monoclinic Ag₅Au₇ (C2/m); r²SCAN; mean interband ε2 from 800 to 2500 nm 22
orthorhombic Hf₃MnIr₂ (Cmmm); r²SCAN; mean interband ε2 from 800 to 2500 nm 20
orthorhombic ScRuRhGa (Pmmm); r²SCAN; mean interband ε2 from 800 to 2500 nm 22
Ba3Pd2Sn3 (Cmcm); r²SCAN; mean interband ε2 from 800 to 2500 nm 21